Calculated properties

Compound; Symmetry; Case; Theory; Remark; Result; measured
Sn2SiGe3; P3m1; Al substituting for Sn (next to 3 Ge and 1 Si), 1 in 8; PET-OMat-S (machine-learned potential); -; ΔE_sub -0.08 eV; -
Fe3O4; Fd-3m, #227; -; DFT-PBEsol; not the ground state; lattice constant a 8.063 angstrom; a = 8.397 Å (magnetite (spinel))